Simulation summary

We ran DFT-r2SCAN on Ti3CrMn4 (P4/mmm) and found that its wavelength (dip in reflectance) is 560 nm and its reflectance (dip in reflectance) is 44 %.

When K2InPuBr6 (P21/c) is calculated with r2SCAN+U, the volume is 37 Å³ per atom.